Pt2P8IF23 in Cm / HSE06+D3 / calculated band-gap energy: 4.6 eV
Ag8Be4Sn2TaMoTe16 in P1 / HSE06 / calculated band-gap energy: 0.6 eV